{"formula": "Y4P2SeS2", "sg": "P-42m", "xc": "PET-MAD-S 1.6 (machine-learned potential)", "bulk elastic modulus [GPa]": 51}
{"formula": "rhombohedral Hf2Zr2N3", "sg": "R3m", "case": "point defect W_Hf (6-fold site), 1 in every 8 substituted", "xc": "SevenNet-0 (machine-learned potential)", "substitution energy E_sub [eV]": 4.33}
{"formula": "rhombohedral HgSiN2", "sg": "R3m", "case": "point defect Ge_Si, 1 in every 7 substituted", "xc": "GGA-PBEsol", "unit-cell edge length a [Å]": 3.144, "unit-cell parameter c [Å]": 17.62, "mean distance between the dopant and the closest atom [Å]": 1.745, "volume change per atom [%]": 1.534}
{"formula": "trigonal FePtNi", "sg": "P3m1", "xc": "PET-OMat-S (machine-learned potential)", "arithmetic mean of the Voigt and Reuss shear moduli [GPa]": 84.04, "E_VRH [GPa]": 220.3, "elastic modulus C11 [GPa]": 333.4, "elastic modulus C12 [GPa]": 143.2, "elastic modulus C13 [GPa]": 112.0, "elastic modulus C33 [GPa]": 345.9}
{"formula": "ZrTi3Mo4Si8", "sg": "C2", "case": "Nb substituting for Mo (next to 6 Si and 6 Ti), 1 in 8", "xc": "r²SCAN", "average DOS within approximately ±0.4 eV of the Fermi level [states/eV per atom]": 0.522}
{"formula": "rhombohedral InGa2AlO6", "sg": "R3", "xc": "LDA", "unit-cell edge length a [Å]": 5.027, "unit-cell parameter c [Å]": 13.46}
{"formula": "hexagonal TaNbC2(11-20) surface", "sg": "P-6m2", "case": "film 9.1 angstroms in thickness", "xc": "GGA-PBE", "work function Φ [eV]": 3.94}
{"formula": "HfSi2", "case": "(110) film, about 11 Å thick, with Zr for the outermost Hf", "xc": "GGA-PBE", "average DOS within approximately ±0.2 eV of the Fermi level [states/eV per atom]": 0.378}
{"formula": "tetragonal B2SbAs", "sg": "P-4m2", "xc": "AM05", "bulk elastic modulus [GPa]": 119}
{"formula": "monoclinic InAlPAs(010) surface", "sg": "Cc", "case": "film 4.1 angstroms in thickness", "xc": "GGA-PBEsol", "ionisation energy [eV]": 5.56}
{"formula": "CsRbCaZnBr6", "sg": "F-43m", "xc": "PBEsol+U", "remark": "doubtful", "hole effective mass (harmonic mean over directions) [m₀]": 1.217}
{"formula": "rhombohedral AlGaMgO4", "sg": "R3m", "xc": "HSE06@PBE", "calculated largest spacing between adjacent energy levels near the Fermi level [eV]": 4.365, "calculated electronic gap between occupied and empty levels [eV]": 4.365}
{"formula": "Na4AgCl5", "sg": "Immm", "case": "(100) surface, 6.0 Å film", "xc": "GGA-PBE", "electron affinity χ [eV]": 3.49}
{"formula": "zinc-blende SiGe(110) surface", "sg": "F-43m", "case": "hydrogen-terminated film, 11.9 Å thick", "observed": "Si0.5Ge0.5 (alloy, amorphous): optical gap = 1.43 eV (film, hydrogenated a-Si,Ge:H, about 50 at.% Ge, magnetron sputtered, Tauc plot)", "xc": "HSEsol", "calculated Eg [eV]": 1.58}
{"formula": "SrMg2N2", "sg": "P-3m1", "case": "(11-20) surface, 7.3 Å film", "xc": "rSCAN", "remark": "doubtful: it includes the strain energy of another functional's geometry", "surface energy σ [J/m2]": 1.43}
{"formula": "monoclinic LaY2LuO6", "sg": "Pm", "case": "point defect Hf_Y (7-fold site), 1 in every 6 substituted", "xc": "GGA-PBEsol", "total magnetization of the cell [Bohr magnetons]": 1, "maximum site-projected spin moment [Bohr magnetons]": 0.066}
{"formula": "tetragonal RuAl2(110) surface", "sg": "I4/mmm", "case": "film 4.5 angstroms in thickness", "xc": "LDA", "work function Φ [eV]": 4.56}
{"formula": "W2TiMoO8", "sg": "Cm", "case": "N substituting for O (site 6 of 8), 12.5% N", "xc": "GGA-PBEsol", "average DOS within approximately ±0.4 eV of the Fermi level [states/eV per atom]": 0.202}
{"formula": "chalcopyrite CuGaSe2", "sg": "I-42d", "case": "(110) surface, 7.9 Å film", "xc": "MS2", "ionisation energy [eV]": 5.20}
{"formula": "orthorhombic SrCu2O2", "sg": "Fddd", "case": "point defect Ag_Sr, 1 in every 6 substituted", "xc": "GGA-PBE", "remark": "doubtful", "total magnetization of the cell [Bohr magnetons]": 0.975}
{"formula": "orthorhombic TiNbO4", "sg": "Cmmm", "xc": "GGA-PBE", "unit-cell edge length a [Å]": 6.685, "b [Å]": 6.826, "unit-cell parameter c [Å]": 2.985, "crystal density [g cm⁻³]": 4.992, "average nearest-neighbor distance [Å]": 2.004, "minimum distance between any two atoms [Å]": 1.988}
{"formula": "trigonal GaAlN2(11-20) surface", "sg": "P3m1", "case": "film 6.3 angstroms in thickness", "xc": "PET-OMat-S (machine-learned potential)", "surface energy σ [J/m2]": 1.93}
{"formula": "cubic Li4Na3AgS4", "sg": "P-43m", "xc": "GGA-PBE", "E_f [eV per atom]": -1.02}
{"formula": "rhombohedral Ga3AlP3As", "sg": "R3m", "case": "neutral point defect V_Ga (site 3 of 3), 32-atom cell, μi = μi(pure element)", "xc": "GGA-PBE", "E_form [eV]": 4.14}